DFT results

| Compound | Symmetry | Method | Bulk elastic modulus [GPa] |
|---|---|---|---|
| Ba8GdZrTi5TaO24 | Cm | r2SCAN | 124 |